DFT results

Formula, Space group, Functional, Density [g/cm³], Energy above competing phases [meV/atom], Cohesive energy [eV/atom]
Rb2SrTa2O7, "I4/mmm, No. 139", r²SCAN, 6.74, -51, 6.24
RbNbO3, P4mm, r²SCAN+rVV10, 5.54, -56, 5.99